Computed values

| Formula | System | Functional | Result |
|---|---|---|---|
| pair of neutral Li and Ba atoms in vacuum | lowest state identified, negative values mean the barium end is negative | scalar-relativistic r2SCAN | net electric dipole at a pair distance of 0.8 Å 1.12 D; net electric dipole at a pair distance of 0.9 Å 2.07 D; net electric dipole at a pair distance of 1 Å 2.76 D; net electric dipole at a pair distance of 1.1 Å 3.28 D; net electric dipole at a pair distance of 1.2 Å 3.67 D; net electric dipole at a pair distance of 1.3 Å 3.92 D |
| gaseous Si(OMe)3(OSiH3) | - | PBE0-D3(BJ) | dipole moment of the molecule, μ 1.03 D; E_HOMO -8.24 eV; calculated HOMO–LUMO gap 8.02 eV; zero-point energy (ZPE) 418.5 kJ mol⁻¹; standard absolute molar entropy, 298 K 504 J/(mol K); harmonic frequency of the mode with the highest IR intensity 1152 1/cm |